DFT results

Q: What does r²SCAN give for SrAuLiSi2 [I-4m2]?
A: The formation energy is -0.53 eV/atom.